Calculations on the Cu(111)/Li2SiO3(100) interface with r2SCAN+rVV10 yield a spacing of 2.38 Å.
Calculations on the Pd(111)/brookite-structured TiO2(001) interface with r2SCAN+rVV10 yield a spacing of 2.05 Å.
Calculations on the Cu(001)/Ca-terminated CaZrO3(010) interface with r2SCAN+rVV10 yield a spacing of 2.26 Å.
With r2SCAN+rVV10, we obtain for Au(111) on BeO(11−20) (wurtzite structure) a spacing of 2.95 Å.
Calculations on the Mo(110)/Sr2TiO4(001) interface with r2SCAN+rVV10 yield a spacing of 2.44 Å.
Calculations on the Ir(111)/BiOCl(001) interface with r2SCAN+rVV10 yield a spacing of 2.94 Å.
Calculations on the Au(111)/Mg2SiO4(100) interface with r2SCAN+rVV10 yield a spacing of 2.37 Å.
Calculations on Ir(111) on KMgF3(110) (cubic perovskite structure) with r2SCAN+rVV10 yield a spacing of 2.26 Å.
Calculations on the Al(111)/N-terminated Ta2N(−12−11) interface with r2SCAN+rVV10 yield a spacing of 1.22 Å.
Calculations on the Mo(110)/ZrSiO4(101) interface with r2SCAN+rVV10 yield a spacing of 2.15 Å.
With r2SCAN+rVV10, we obtain for the Ru(0001)/tetragonal zirconia-structured HfO2(001) interface a spacing of 1.81 Å.
Calculations on the Co(0001)/zinc blende-structured BN(110) interface with r2SCAN+rVV10 yield a spacing of 1.81 Å.
With r2SCAN+rVV10, we obtain for the Ru(0001)/Pb-terminated PbTiO3(100) interface a spacing of 2.26 Å.
Calculations on the Pb(111)/baddeleyite-structured HfO2(111) interface with r2SCAN+rVV10 yield a spacing of 2.57 Å.
With r2SCAN+rVV10, we obtain for the Cd(0001)/ZnO(11−20) interface a spacing of 2.20 Å.
Calculations on the Ru(0001)/rutile-structured SiO2(110) interface with r2SCAN+rVV10 yield a spacing of 1.98 Å.
Calculations on the CuPd(110)/corundum-structured In2O3(01−12) interface with r2SCAN+rVV10 yield a spacing of 2.01 Å.
Calculations on the In(101)/SnO2(100) interface with r2SCAN+rVV10 yield a spacing of 2.33 Å.
With r2SCAN+rVV10, we obtain for the Ni(001)/BaO(110) interface a spacing of 1.77 Å.
Calculations on the CuZn(110)/SrMoO4(112) interface with r2SCAN+rVV10 yield a spacing of 1.61 Å.
Calculations on the Os(0001)/baddeleyite-structured ZrO2(111) interface with r2SCAN+rVV10 yield a spacing of 1.74 Å.
Calculations on Pt3Sn(111) on Y2Si2O7(110) (thortveitite structure) with r2SCAN+rVV10 yield a spacing of 2.35 Å.
With r2SCAN+rVV10, we obtain for the Au(111)/zinc blende-structured BN(110) interface a spacing of 2.87 Å.
Calculations on Sn(100) on Ga2O3(11−20) (corundum structure) with r2SCAN+rVV10 yield a spacing of 2.16 Å.
Calculations on the Pd(001)/CdF2(110) interface with r2SCAN+rVV10 yield a spacing of 2.27 Å.
Calculations on the W(110)/CaF2(111) interface with r2SCAN+rVV10 yield a spacing of 2.25 Å.
Calculations on the Cu3Au(111)/SrMoO4(001) interface with r2SCAN+rVV10 yield a spacing of 2.17 Å.
With r2SCAN+rVV10, we obtain for the Pd(001)/tetragonal zirconia-structured HfO2(101) interface a spacing of 1.75 Å.
Calculations on Pt(111) on CdF2(111) (fluorite structure) with r2SCAN+rVV10 yield a spacing of 2.31 Å.
With r2SCAN+rVV10, we obtain for Sb(0001) on Al2O3(0001) (corundum structure) a spacing of 2.65 Å.
Calculations on the CuZn(110)/ZrC(110) interface with r2SCAN+rVV10 yield a spacing of 2.03 Å.
Calculations on Au(111) on BaWO4(001) (scheelite structure) with r2SCAN+rVV10 yield a spacing of 2.65 Å.